First-principles data

Al1 Pd1 Ti1 in P6$_3$/mmc, hexagonal by MACE-MPA-0 (machine-learned potential) (remark: without LO-TO splitting) → highest optical phonon frequency at Γ 297 cm-1
As1 Au1 Se1 in Cm, monoclinic by HSE06+D3(BJ) (remark: without LO-TO splitting) → highest optical phonon frequency at Γ 221 cm-1
Ce1 Fe1 Ge3 in I4mm, tetragonal, uniaxial ε_[001] = +2%, ε$_⊥$ = 0 by DFT (PBEsol) (remark: without LO-TO splitting) → highest optical phonon frequency at Γ 323 cm-1
Mg2SnGeSe6 in R3 by DFT (PBEsol) (remark: without LO-TO splitting) → highest optical phonon frequency at Γ 257 cm-1
Ga2TeSe in P-6m2 by PET-OMAD-S+D3(BJ) (machine-learned potential) (remark: without LO-TO splitting) → highest optical phonon frequency at Γ 297 cm-1
Hf2 Pt1 S6 in P$\bar{3}$m1, trigonal, +1% uniaxial deformation along [11$\bar{2}$0] by HSE06+D3 (remark: without LO-TO splitting) → highest optical phonon frequency at Γ 351 cm-1
Ir1 Mo2 Ni1 in Pmmm, orthorhombic by MACE-MPA-0 (machine-learned potential) (remark: without LO-TO splitting) → highest optical phonon frequency at Γ 185 cm-1
Al1 B2 P3 in P3m1, trigonal by DFT (PBEsol) (remark: without LO-TO splitting) → highest optical phonon frequency at Γ 746 cm-1
Se1 Sn1 Te1 in P3m1, trigonal by rVV10 (remark: without LO-TO splitting) → highest optical phonon frequency at Γ 151 cm-1
ordered Y$_3$Al$_{0.5}$Ga$_{0.5}$Se$_2$ in C2/m, monoclinic, biaxially strained by +1.5% in the (001) plane, cell otherwise fixed by DFT (PBEsol) (remark: without LO-TO splitting) → highest optical phonon frequency at Γ 288 cm-1
rock-salt CdSe, P = 2 GPa by r2SCAN meta-GGA (remark: without LO-TO splitting) → highest optical phonon frequency at Γ 104 cm-1 [experimental value: CdSe (wurtzite, P63mc) at ambient pressure: zone-centre TO phonon 172 cm⁻¹ (E1 (E perpendicular to c))]
Cu1 Ni1 Pt2 in Pmmm, orthorhombic by DFT (PBEsol) (remark: without LO-TO splitting) → highest optical phonon frequency at Γ 244 cm-1
FeCoAl2 in Fm-3m, at 15 GPa by PET-OMAD-S (machine-learned potential) (remark: without LO-TO splitting) → highest optical phonon frequency at Γ 408 cm-1
Cu2GeTe3 in Imm2, -2.25% uniaxial strain along [001] by DFT-LDA (remark: without LO-TO splitting) → highest optical phonon frequency at Γ 218 cm-1
Bi1 Mg2 P3 Si2 in C2, monoclinic by DFT (PBEsol) (remark: without LO-TO splitting) → highest optical phonon frequency at Γ 466 cm-1
ordered HgGaS$_{1.5}$Te$_{0.5}$ in P3m1, trigonal, P = 1 GPa by rVV10 (remark: without LO-TO splitting) → highest optical phonon frequency at Γ 220 cm-1